hexagonal gallium mononitride, phosphorus-hydrogen pair (P_{N}–H_{i}), charge +1, Cs symmetry, atom: the defect's H, with 1 N and 1 Ga as neighbours | r²SCAN (remark: the structure may be metastable in r2SCAN) | ∠N–H–Ga 137 °